formula	symmetry	system	experimental value	method	remark	result
Nb3Mo4	No. 160	-	-	GGA-PBEsol	-	compression modulus 239 GPa
At2I	No. 5	-	-	r2SCAN+D3(BJ)	-	compression modulus 11 GPa
P2O5	No. 43	-	P2O5 (amorphous): optical gap 8.6 eV (UV absorption edge)	HSE	-	computed band gap 7.43 eV
BeTlAlSe4	No. 82	-	-	BEEF-vdW	-	volume per atom 25.9 Å3/atom
ScZr3O	No. 221	-	-	r²SCAN	-	compression modulus 120 GPa
PtPd2In3	No. 123	-	-	r²SCAN	-	heat of formation -0.54 eV atom⁻¹
MgZnSe2	Pmc21	-	-	HSE	-	computed smallest direct gap 2.942 eV; harmonic average of the effective mass of holes over crystal directions 0.440 m_e
YNbSe4	No. 15	-1% (010) biaxial strain	-	r²SCAN	-	volume per atom 24.7 Å3/atom
MgSiF6	No. 148	-	-	AM05	-	heat of formation -3.41 eV atom⁻¹
MgNi2Al	No. 225	-	-	LDA	without LO-TO splitting	maximum zone-center phonon frequency (no LO-TO splitting) 357 1/cm
TaTiNb4Si4	No. 83	-0.5% (001) biaxial strain	-	rev-vdW-DF2	-	computed band gap 0.00 eV
Sc3Sb2Se	Immm	-1.2% uniaxial strain along [100]	-	GGA-PBEsol	-	softest optical mode frequency at q = 0 (negative if unstable) 58.07 1/cm